Computed values

Crystal	Symmetry	Case	Functional	Remark	Result
hexagonal SiC	P6_3mc	one Tl atom replacing one Si atom at the (3,1)-type single Shockley SF on (0001), 4H polytype, Zhdanov symbol read towards the Si-terminated face, charge state q = -1	PBEsol on rescaled r2SCAN geometries (VASP)	not checked against measurements; uncertain by about 0.005 eV from the potential step across the fault	segregation energy (on the site nearest the fault plane, negative if bound, from the bulk's hexagonal site, from the side of the polar fault on which the guest's energy is lower) 0.014 eV; segregation energy (on the lowest site near the fault, negative if bound, from the bulk's hexagonal site, from the side of the polar fault on which the guest's energy is lower) -0.069 eV
dissociation of adsorbed CH2CH into adsorbed CH2 and CH on the Si-terminated (112) surface of tetragonal MoSi2	-	-	harmonic transition-state theory on rev-vdW-DF2	this method missed its lab check on barriers; the surface itself rearranges	log10 of the forward rate constant in s⁻¹ at 200 °C 5.3; log10 of the forward rate constant in s⁻¹ at 300 °C 6.4; log10 of the forward rate constant in s⁻¹ at 400 °C 7.1; log10(k_rev/s⁻¹) at 300 °C, per site at unit coverages 4.2